formula  symmetry  theory  result
Ni2IrPdSi2  P4mm  DFT-r2SCAN  magnitude of the Pd quadrupole coupling constant 77.9 MHz; frequency of the uppermost Pd NQR line 23.4 MHz
SrIr2Zn2  I4/mmm, tetragonal  DFT-r2SCAN  magnitude of the Zn quadrupole coupling constant 3.93 MHz; frequency of the uppermost Zn NQR line 1.18 MHz
YAgO  P4/nmm, tetragonal  DFT-r2SCAN  magnitude of the O quadrupole coupling constant 0.727 MHz; frequency of the uppermost O NQR line 0.218 MHz
Na2Mn(CO3)(PO4)  P2_1/m, monoclinic  r2SCAN+U  magnitude of the Mn quadrupole coupling constant 32.2 MHz; frequency of the uppermost Mn NQR line 9.66 MHz; Vzz(C) 2.93 ×10²¹ V/m²; ηQ(C) 0.51; Vzz(P) 1.82 ×10²¹ V/m²; ηQ(P) 0.05
Ca2LaZn2Si2  R-3m  r2SCAN+rVV10  magnitude of the La quadrupole coupling constant 12.3 MHz; frequency of the uppermost La NQR line 2.63 MHz; Vzz(Zn) 5.75 ×10²¹ V/m²; ηQ(Zn) 0.00; magnitude of the Zn quadrupole coupling constant 17.0 MHz; frequency of the uppermost Zn NQR line 5.09 MHz
MgPd4Ga3  R3, rhombohedral  DFT-r2SCAN  magnitude of the Ga quadrupole coupling constant 23.2 MHz; frequency of the uppermost Ga NQR line 11.9 MHz
TaNbIn  I4mm  DFT-r2SCAN  magnitude of the Nb quadrupole coupling constant 16.8 MHz; frequency of the uppermost Nb NQR line 2.80 MHz; Vzz(In) -8.17 ×10²¹ V/m²; ηQ(In) 0.00; magnitude of the In quadrupole coupling constant 152 MHz; frequency of the uppermost In NQR line 25.4 MHz
Ca2CoWO6  C2/m  r2SCAN+U  magnitude of the Co quadrupole coupling constant 106 MHz; frequency of the uppermost Co NQR line 22.6 MHz; Vzz(W) 5.29 ×10²¹ V/m²; ηQ(W) 0.86
ZrNbPd14  P4/mmm  DFT-r2SCAN  magnitude of the Nb quadrupole coupling constant 20.2 MHz; frequency of the uppermost Nb NQR line 3.37 MHz
TiCuGa  Cmcm, orthorhombic  DFT-r2SCAN  magnitude of the Cu quadrupole coupling constant 4.52 MHz; frequency of the uppermost Cu NQR line 2.45 MHz; Vzz(Ga) -6.51 ×10²¹ V/m²; ηQ(Ga) 0.98; magnitude of the Ga quadrupole coupling constant 26.9 MHz; frequency of the uppermost Ga NQR line 15.5 MHz
Ba2MgIn2P4  C2/m, monoclinic  r2SCAN+rVV10  magnitude of the Mg quadrupole coupling constant 15.0 MHz; frequency of the uppermost Mg NQR line 4.51 MHz; Vzz(In) 12.2 ×10²¹ V/m²; ηQ(In) 0.79; magnitude of the In quadrupole coupling constant 228 MHz; frequency of the uppermost In NQR line 36.0 MHz
TiNiRhPd  Pmmm  DFT-r2SCAN  magnitude of the Pd quadrupole coupling constant 81.7 MHz; frequency of the uppermost Pd NQR line 21.6 MHz